First-principles data

Compound; Symmetry; System; Method; Result
cubic Ba2ScSnO6; Fm-3m; -; HISS; DOS within ~0.2 eV of EF 0.660 states/eV per atom
tetragonal CaSn2As; P4/mmm; lattice fixed to that of CaSn2Sb; SOGGA; "DOS within ~0.2 eV of EF 0.548 states/eV per atom; mean magnitude of the group velocity on the Fermi surface 6.861 10⁵ m/s"
monoclinic Ga2B2N2SbAs; Cm; -; optB88-vdW; DOS within ~0.2 eV of EF 0.083 states/eV per atom
orthorhombic TaMo3; Immm; under +1.5% shear between [010] and [001]; PBEsol; "DOS within ~0.2 eV of EF 0.471 states/eV per atom; mean magnitude of the group velocity on the Fermi surface 7.425 10⁵ m/s; energy difference ΔE with respect to the unstrained lattice 1.649 meV/atom; shearing stress (τ) 2.252 GPa"